First-principles data

[HSE06] m-HfO2, O-site C complexed with Hf-site Lu, charge 0, spin 1/2, on the O site with 3 Hf at a mean 2.08 Å, about C1 symmetry, nucleus: O with 1 C at 1.47 Å and 3 Hf at 2.21 to 2.22 Å, 1.47 Å from the atom with the most spin: ¹⁷O principal hyperfine coupling constant (smallest in magnitude) = 0.57 MHz, ¹⁷O principal hyperfine coupling constant (middle by magnitude) = 2.40 MHz, largest-magnitude principal value of the ¹⁷O hyperfine tensor = -31.9 MHz, core-polarization contribution to the ¹⁷O isotropic hyperfine coupling constant = 7.74 MHz